DFT results

1. ordered Mg0.5Hg0.5S (010) surface in Cm, no. 8, 7.6 Å thick film: PBEsol average nearest-neighbour interatomic distance 2.404 Å, film thickness t from the outermost nuclear positions 6.857 Å, shortest interatomic distance 2.366 Å
2. Hf2MnAu9 in P4/mmm, no. 123: LDA net magnetization 0.37 μB per atom
3. Pd2NiZn in P4/mmm, no. 123, Al atom occupying a Zn lattice site (Al_Zn), substitution level 1/8: PBEsol ΔE_sub -1.17 eV
4. Ca2InGaN2 in P4mm, no. 99: optB86b-vdW DOS within ~0.4 eV of E_F 0.105 states/eV per atom
5. HfTaW2Si2 (110) surface in Fmm2, no. 42, 8.7 Å thick film: r²SCAN DOS within ~0.2 eV of E_F 0.731 states/eV per atom
6. RhSbSe4 in C2/m, sheet, 1 layer: r2SCAN+D3(BJ) electron affinity χ 4.94 eV
7. ilmenite-type magnesium metasilicate, Pd atom occupying a Mg lattice site (Pd_Mg), substitution level 1/8: r2SCAN+rVV10 calculated maximum gap around the Fermi energy 3.011 eV, calculated E_LUMO − E_HOMO 1.967 eV [measured: undoped MgSiO3 (enstatite, Pbca): band gap 8.8 eV (300 K, normal-incidence specular reflectance)]
8. HfWS4 (100) surface in P2_1, no. 4, 11.3 Å thick film: mTASK electron affinity χ 4.65 eV
9. Zn2GaNO2 in Cmc2_1, no. 36, Pb atom occupying a Ga lattice site (Pb_Ga), substitution level 1/6: r²SCAN unit-cell parameter a 9.757 Å, lattice parameter b 5.622 Å, cell length c 5.285 Å, mean distance between the dopant and its 4 nearest neighbours 2.217 Å, relative change in mean atomic volume 3.238 %
10. SrRhAs in P6_3/mmc, no. 194, neutral interstitial Sr (Sr_i), supercell of 24 atoms: PBEsol DOS within ~0.4 eV of E_F 0.650 states/eV per atom
11. Nb6Mo5Mn in Immm, no. 71, neutral Mn antisite on the Mo site (Mn_Mo) (site 1 of 3), 24-atom simulation cell, with respect to the elemental phases: r²SCAN defect formation enthalpy ΔH_f 0.50 eV
12. WMo3Cu2Al10 in Cmmm, no. 65: HISS DOS within ~0.4 eV of E_F 0.060 states/eV per atom
13. Pd2Au8Al in C2/m, no. 12: PET-MAD-S 1.6 (machine-learned potential) mean atomic volume 16.9 Å3/atom
14. Ga3AlPAs3 in P3m1, neutral Ga-on-P antisite, 32-atom cell, from the pure elements: HSE06 (remark: doubtful: it includes the strain energy of another functional's geometry) defect formation enthalpy ΔH_f 2.74 eV
15. ordered CdSe0.625Te0.375 in Pm, no. 6, neutral vacancy on the Cd sublattice (V_Cd) (site 4 of 8), 32-atom simulation cell, with respect to the elemental phases: vdW-DF3-opt2 (remark: doubtful: it includes the strain energy of another functional's geometry) defect formation enthalpy ΔH_f 2.58 eV
16. BaMg2Te3 in Immm, no. 71: RS-DDH calculated bandgap 1.81 eV